First-principles data

compound	space group	system	theory	density of states within about 0.4 eV of the Fermi level [states/eV per atom]
Ti5NbCN5	P3m1	point defect V_C×, 48-atom cell	r2SCAN+SOC	0.384
Ba5Mg4In4	P-1	point defect V_Ba× (4-fold site), 26-atom cell	vdW-DF-cx	0.780